DFT results

| Formula | Symmetry | Case | Method | Remark | Result |
|---|---|---|---|---|---|
| CH$_{3}$CH(CH$_{3}$)NCHCHNC(CH$_{2}$)CH$_{3}$* → CH$_{3}$CH(CH$_{3}$)NCHCHNC(CH)CH$_{3}$* + H* on Al/Co-terminated CoAl(110) | - | - | optB88-vdW//rev-vdW-DF2 | not checked against measurements | reaction energy for separately adsorbed reactants and products -0.26 eV |
| CH$_{3}$O adlayer on the Al-terminated θ-CuAl$_{2}$(001) surface | - | surface cell area 1.46 nm² | RPBE//rev-vdW-DF2 | not checked against measurements; lies above a mixture of thinner and denser layers in rev-vdW-DF2 | mean formation energy per adsorbate at 4.1 per nm², referenced to CH$_{4}$(g), H$_{2}$O(g) and H$_{2}$(g) 0.35 eV; mean formation energy per adsorbate at 6.8 per nm², referenced to CH$_{4}$(g), H$_{2}$O(g) and H$_{2}$(g) 0.41 eV |
| fluorinated anatase TiO$_{2}$(101) at an F density of 10.3 per nm² | - | ligand transfer F* + TiCl4 → Cl* + TiFCl3, which hands Cl to a top Ti atom (originally bonded to 4 O and 2 F), 1.16 nm² surface cell | ωB97M-V//r2SCAN+rVV10 | not checked against measurements | adsorption energy of the reactant in the initial state, negative when bound -0.40 eV; reaction energy ΔE = E(separated products) − E(separated reactants) 0.00 eV; energy of the adsorbed products relative to the separated reactants, before desorption -0.40 eV; energy of the desorbed gaseous product relative to its adsorbed state 0.41 eV |
| O$_{3}$ on non-crystalline SiO$_{2}$ with 2.1 O–SiMe3 and 2.1 OH per nm² | - | coverage 0.69 per nm², reacted: CH3O3 (with CH3 from the surface, on Si) | HSE06-D3//r2SCAN+rVV10 | not checked against measurements; one small patch, and a learned potential made the glass; the surface is metastable, as it has a lower form; other products may be lower | reaction energy for chemisorption from the gas, with reaction at the surface (negative = exothermic) -3.09 eV |
| H interstitial near where Al$_{2}$O$_{3}$ meets the (0001) face of GaN | - | 5.1 Å into the amorphous Al2O3 from interface 1, the Ga face, (0001), of GaN against Al2O3, bonded to 1 O at charge +1, bonded to 1 Al at charge -1, Fermi level at the VBM of GaN, against H2 molecules | HSE06 | one site in one model; includes a wider rearrangement of the stack; not checked against measurements | defect formation energy in charge state +1 -2.78 eV |
| amorphous 1:1:2 indium-gallium-zinc oxide | - | O atom (bonded to 2 In, 1 Ga and 1 Zn; to 2 In and 1 Ga without the defect; 3.34 Å from the defect) at an O vacancy (charge 0; the missing O was bonded to 3 In and 1 Zn; nearest metals In at 1.8 Å, Zn at 1.8 Å, In at 2.2 Å, In at 2.9 Å and Zn at 3.7 Å) | r2SCAN | not checked against measurements; a learned potential made the glass; with the core hole its sign may differ | initial-state O 1s core-level binding energy shift relative to the O average in the defect-free film 0.29 eV; O 1s BE shift (initial state only, same atom, defective minus pristine) -0.01 eV |
| single gas-phase pair of neutral Os atoms | - | lowest-energy spin-unrestricted solution found | scalar-relativistic PBE0 | unlike r2SCAN's | difference between the numbers of majority- and minority-spin electrons at 0.9 Å 4 |
| loss of F⁺ from gas-phase CF$_{3}$CHF⁺ leaving neutral C$_{2}$HF$_{3}$ | - | parent molecule: 1,2,2,2-tetrafluoroethyl radical | ωB97M-V//ωB97X-D3(BJ) | not checked against measurements | dissociation energy D_0 10.78 eV |
| Si$_{44}$N$_{62}$H$_{26}$ model of a-SiN:H with 20% hydrogen content | - | one Xe atom, energetically preferred site in one glass model, centered 2.17 Å from the nearest atom of the unperturbed network, closest approach Xe–H at 2.53 Å | r2SCAN+rVV10 | not checked against measurements; the glass is a bond-switching model | gas insertion energy E$_{ins}$ (w.r.t. the free gas, negative for binding) 0.96 eV; zero-point energy (ZPE) contribution to the energy of solution 0.02 eV |
| HfO$_{2}$ + 6.25 at.% Si (cation basis), orthorhombic Pbca, antipolar | - | +2% biaxial strain relative to the polar phase's (111) plane, lowest-energy orientation for this phase, one Hf$_{30}$Si$_{2}$O$_{64}$ SQS cell | r2SCAN+rVV10 | not checked against measurements | shortest pseudocubic lattice parameter 5.038 Å; intermediate edge length of the pseudocubic cell 5.075 Å; length of the longest pseudocubic cell edge 5.236 Å |
| polar Pca2₁ phase of Hf$_{0.5}$Zr$_{0.5}$O$_{2}$ with 12.5 cat.% Lu and 12.5 cat.% Nb | - | all stresses relaxed to zero, one SQS model Hf$_{12}$Zr$_{12}$Lu$_{4}$Nb$_{4}$O$_{64}$, homogeneous (not domain-wall) switching with polar and spacer layers swapped | r2SCAN | not checked against measurements; another path to the same state is lower | polarization switching barrier 48.8 meV per formula unit |
| Si$_{2}$CN$_{4}$ | Aea2 | Ge-on-C substitution (Ge$_{C}$) | r2SCAN | - | Bader charge on Ge for defect charge state q = 0 1.67 e; Bader charge on Ge for defect charge state q = -1 1.31 e; Bader charge on Ge for defect charge state q = -2 1.03 e |